Calculated properties

Al2Se2ICl [Cm, monoclinic] by r2SCAN+rVV10 → energy above hull 26 meV/atom, cohesive energy 3.73 eV/atom, density 3.49 g/cm³, formation energy with spin-orbit coupling -1.111 eV/atom